scalar-relativistic r2SCAN predicts that an isolated system of one neutral sodium atom and one neutral niobium atom (lowest electronic state found, unrestricted calculation) has a number of unpaired electrons (n_α − n_β) at r = 1.1 Å of 4, a number of unpaired electrons (n_α − n_β) at r = 1.2 Å of 4, a number of unpaired electrons (n_α − n_β) at r = 1.3 Å of 4, a number of unpaired electrons (n_α − n_β) at r = 1.4 Å of 4, a number of unpaired electrons (n_α − n_β) at r = 1.5 Å of 4 and a number of unpaired electrons (n_α − n_β) at r = 2 Å of 6. scalar-relativistic r2SCAN gives an isolated system of one neutral gallium atom and one neutral thallium atom (lowest electronic state found, unrestricted calculation) a number of unpaired electrons (n_α − n_β) at r = 1.5 Å of 2, a number of unpaired electrons (n_α − n_β) at r = 1.6 Å of 2, a number of unpaired electrons (n_α − n_β) at r = 1.8 Å of 2, a number of unpaired electrons (n_α − n_β) at r = 2 Å of 2, a number of unpaired electrons (n_α − n_β) at r = 2.2 Å of 2 and a number of unpaired electrons (n_α − n_β) at r = 2.4 Å of 2. scalar-relativistic ωB97M-V gives an isolated system of one neutral zinc atom and one neutral ruthenium atom (lowest electronic state found, unrestricted calculation) (remark: unlike r2SCAN's) a number of unpaired electrons (n_α − n_β) at r = 2.2 Å of 2 and a number of unpaired electrons (n_α − n_β) at r = 2.4 Å of 2. scalar-relativistic CCSD(T) gives an isolated pair of neutral H and Zr atoms (lowest electronic state found, spin-unrestricted) (remark: unlike r2SCAN's) a number of unpaired electrons (n_α − n_β) at r = 1.4 Å of 1 and a number of unpaired electrons (n_α − n_β) at r = 1.5 Å of 1. scalar-relativistic r2SCAN gives an isolated pair of neutral Ga and Re atoms (lowest electronic state found, spin-unrestricted) a number of unpaired electrons (n_α − n_β) at r = 0.8 Å of 0.00, a number of unpaired electrons (n_α − n_β) at r = 0.9 Å of 0.00, a number of unpaired electrons (n_α − n_β) at r = 1 Å of 0.00, a number of unpaired electrons (n_α − n_β) at r = 1.1 Å of 0.00, a number of unpaired electrons (n_α − n_β) at r = 1.2 Å of 2 and a number of unpaired electrons (n_α − n_β) at r = 1.3 Å of 2. scalar-relativistic r2SCAN gives an isolated pair of neutral Sc and Xe atoms (lowest electronic state found, spin-unrestricted) (remark: spin-contaminated, so the true ground state's may differ) a number of unpaired electrons (n_α − n_β) at r = 3 Å of 1, a number of unpaired electrons (n_α − n_β) at r = 3.25 Å of 1, a number of unpaired electrons (n_α − n_β) at r = 3.5 Å of 1 and a number of unpaired electrons (n_α − n_β) at r = 3.75 Å of 1. scalar-relativistic r2SCAN predicts that an isolated system of one neutral lithium atom and one neutral gallium atom (lowest electronic state found, unrestricted calculation) has a number of unpaired electrons (n_α − n_β) at r = 0.3 Å of 2, a number of unpaired electrons (n_α − n_β) at r = 0.35 Å of 2, a number of unpaired electrons (n_α − n_β) at r = 0.4 Å of 2, a number of unpaired electrons (n_α − n_β) at r = 0.45 Å of 2, a number of unpaired electrons (n_α − n_β) at r = 0.5 Å of 2 and a number of unpaired electrons (n_α − n_β) at r = 0.6 Å of 2. scalar-relativistic r2SCAN gives an isolated system of one neutral argon atom and one neutral antimony atom (lowest electronic state found, unrestricted calculation) a number of unpaired electrons (n_α − n_β) at r = 0.6 Å of 3, a number of unpaired electrons (n_α − n_β) at r = 0.7 Å of 3, a number of unpaired electrons (n_α − n_β) at r = 0.8 Å of 3, a number of unpaired electrons (n_α − n_β) at r = 0.9 Å of 1, a number of unpaired electrons (n_α − n_β) at r = 1 Å of 1 and a number of unpaired electrons (n_α − n_β) at r = 1.1 Å of 1. scalar-relativistic r2SCAN predicts that an isolated system of one neutral phosphorus atom and one neutral rhenium atom (lowest electronic state found, unrestricted calculation) (remark: spin-contaminated, so the true ground state's may differ) has a number of unpaired electrons (n_α − n_β) at r = 1.4 Å of 0.00, a number of unpaired electrons (n_α − n_β) at r = 1.5 Å of 0.00, a number of unpaired electrons (n_α − n_β) at r = 1.6 Å of 0.00, a number of unpaired electrons (n_α − n_β) at r = 1.8 Å of 0.00 and a number of unpaired electrons (n_α − n_β) at r = 2 Å of 2. scalar-relativistic ωB97M-V gives an isolated system of one neutral aluminum atom and one neutral arsenic atom (lowest electronic state found, unrestricted calculation) (remark: unlike r2SCAN's) a number of unpaired electrons (n_α − n_β) at r = 0.3 Å of 0.00 and a number of unpaired electrons (n_α − n_β) at r = 0.35 Å of 0.00. scalar-relativistic LDA gives an isolated system of one neutral tungsten atom and one neutral rhenium atom (lowest electronic state found, unrestricted calculation) (remark: unlike r2SCAN's) a number of unpaired electrons (n_α − n_β) at r = 0.6 Å of 3. scalar-relativistic r2SCAN predicts that an isolated system of one neutral yttrium atom and one neutral antimony atom (lowest electronic state found, unrestricted calculation) has a number of unpaired electrons (n_α − n_β) at r = 0.8 Å of 2, a number of unpaired electrons (n_α − n_β) at r = 0.9 Å of 2, a number of unpaired electrons (n_α − n_β) at r = 1 Å of 2, a number of unpaired electrons (n_α − n_β) at r = 1.1 Å of 2, a number of unpaired electrons (n_α − n_β) at r = 1.2 Å of 2 and a number of unpaired electrons (n_α − n_β) at r = 1.3 Å of 2.